First-principles data

| crystal | space group | case | method | result | measured |
|---|---|---|---|---|---|
| Si2N2O | Cmc21 | +3% biaxial strain in the (100) plane | GGA-PBEsol | lowest zone-center optical phonon frequency (negative if imaginary) 144.9 1/cm; mean high-frequency relative permittivity 3.393; orientationally averaged refractive index in the long-wavelength limit 1.842 | unstrained Si2N2O (sinoite, Cmc21): refractive index 1.85 (at 589 nm, greatest principal value) |
| 2H-germanium | - | under 4.5 GPa pressure | r²SCAN | lowest zone-center optical phonon frequency (negative if imaginary) 51.02 1/cm | - |